Calculated properties

Q: What does LDA (VWN) give for ScLiNaSbS₄ in P2/m, #10 (remark: doubtful: it includes the strain energy of another functional's geometry)?
A: The excess enthalpy over a mechanical mixture of P2/m Na₂ScSbS₄ and P2/m Li₂ScSbS₄ is -1.130 meV per atom.